{"compound": "hydroxylated (0001) surface of α-quartz SiO2 with 9.7 geminal Si-OH groups per nm²", "system": "etch step (*O)Si(OH)3 + H2O(g) → *OH + Si(OH)4(g) (H2O breaking the last Si-O back bond; once the site has reacted with 1 H2O), simulation cell of 1.44 nm²", "method": "HSE06-D3(BJ)//r2SCAN+rVV10", "remark": "r2SCAN+rVV10 missed its lab check on barriers; a higher saddle may lie on the way", "E_act (adsorbed reactants → TS) [eV]": 1.52, "TS energy relative to isolated reactants [eV]": 0.87, "reverse barrier from the adsorbed products [eV]": 1.17}